Computed values

chalcopyrite CuAlTe₂, uniaxial [001] strain of -1.5% by GLLB-SC → mean electron mass 0.13 m_e
InGaZnO₄ (R3m), shear strain of +4.5% between the [112̄0] and [11̄00] directions by vdW-DF-C09 → mean electron mass 0.19 m_e; vs measured: unstrained InGaZnO4 (amorphous): electron mass = 0.34 m_e